DFT results

Q: What does optB88-vdW give for W-site Nb in TaWGeSi₃ [P4mm, No. 99] (1 of 4 replaced)?
A: The density of electronic states g(E) within roughly 0.4 eV on either side of the Fermi level is 0.257 states/eV per atom.

Task: estimate the HISS result for the (010) surface plane of AcCN₂F [P2₁/m, No. 11] (8.2 Å thick film).
Answer: CBM depth below vacuum 0.9 eV

Task: estimate the r²SCAN result for PbSbO₂I [P2₁/m, No. 11].
Answer: G_Hill 12.27 GPa, Young's modulus E in the Hill approximation 31.79 GPa, Poisson's ratio (Hill) 0.295, polycrystalline longitudinal sound velocity 2.538 km/s and isotropic aggregate VS 1.369 km/s

Task: estimate the r²SCAN result for the (010) surface plane of Pb₄SnS₄Se [Imm2, No. 44] (8.9 Å thick film).
Answer: surface energy σ 0.2 J m-2

Task: estimate the GGA-PBEsol result for CrAsTe [P2₁3, No. 198].
Answer: formation energy -0.1 eV/atom

Task: estimate the r²SCAN result for neutral antisite Cu on the Zn sublattice in PdCuZn₂ [P4/mmm, No. 123] (32-site supercell).
Answer: density of electronic states g(E) within roughly 0.4 eV on either side of the Fermi level 0.320 states/eV per atom

Task: estimate the HSE result for a substitutional Rh impurity in elemental silver (1 of 27 replaced) (remark: doubtful).
Answer: density of electronic states g(E) within roughly 0.4 eV on either side of the Fermi level 0.213 states/eV per atom

Q: What does MGGAC give for Hf-site Nb in hafnium tritelluride [P2₁/m, No. 11] (1 of 8 replaced)?
A: The density of electronic states g(E) within roughly 0.4 eV on either side of the Fermi level is 0.239 states/eV per atom.